Simulation summary

1. α-cristobalite SiO2(101) with OSi(CH3)3 and OH surface densities of 2.4 and 2.4 nm⁻², respectively, band of the O-H stretch of OH bonded to Si (one mode per cell) at the reacting site before the step O-H* + SiMe3(NMe2) → O-SiMe3* + HNMe2, in-plane cell area of 1.6 nm²: r2SCAN+rVV10 (remark: not checked against measurements; one of several forms of this termination) surface-normal component of the infrared intensity per cell 4.8 km/mol